Simulation summary

| Crystal | Space group | Method | Near-Fermi-level density of states (DOS, window half-width ≈ 0.2 eV) [states/eV per atom] |
|---|---|---|---|
| ZnSbAs2 | Cm | HSE06 | 0.273 |
| RuPtGa2 | P4/mmm | LDA | 0.308 |